DFT (PBEsol) predicts that ordered In0.2Sc0.8N (I4/m, tetragonal) has a compression modulus of 205 GPa.